| Formula | System | Method | Remark | Result |
|---|---|---|---|---|
| N on O's site in amorphous In-Ga-Zn oxide (In:Ga:Zn = 3:2:1) | at an O site originally bonded to Ga at 1.82 Å, Zn at 1.88 Å, In at 2.14 Å | r2SCAN meta-GGA | a learned potential made the glass; not checked against measurements, and a related check on crystals missed; the RPA puts such levels lower in energy; one site in one model | (+/-) CTL below the CBM -0.11 eV |
| CsCl-type IrAl(110) with one surface Ir vacancy per cell | 101 Å² surface cell | r²SCAN + Boltzmann transport | this method missed its lab check on pure metals; a wider cell would probably scatter more | 1 − p, with p the Fuchs specularity parameter (0 for specular reflection) 0.419; surface-scattering contribution to the resistivity–thickness product per surface, thick-film limit, averaged over current directions 18.22 μΩ cm nm; (ρ − ρ_bulk)·d per surface of a thick film, current parallel to [001] 12.94 μΩ cm nm; (ρ − ρ_bulk)·d per surface of a thick film, current parallel to [1-10] 23.32 μΩ cm nm; σ_diff per defect 17.3 Å²; ρt (defective) − ρt (clean), scaled to an areal defect density of 1 nm⁻² 7.54 μΩ cm nm |
| in-plane diffusion of B in the Σ3 (111)/[1-10] symmetric tilt GB of BCC Mo | - | r2SCAN meta-GGA | this method missed its lab check | energy difference between substitutional B and the most stable state of B there 0.71 eV; excess energy of B on an interstitial site over the most favorable B configuration there 0.00 eV |
| oxygen interstitial defect in amorphous In-Ga-Zn oxide of metal composition In:Ga:Zn = 10:1:1 | at a site where it rests at charge 0 as a peroxide ion, with O bonded to Zn at 2.10 Å, In at 2.28 Å, and O bonded to In at 2.18 Å, In at 2.19 Å, In at 2.37 Å | DD-PBE0 | a learned potential made the glass; not checked against measurements, and a related check on crystals missed; one site in one model; includes a lasting rearrangement of the glass | (0/2-) CTL below the CBM 0.76 eV; (0/2-) CTL above the VBM 2.04 eV |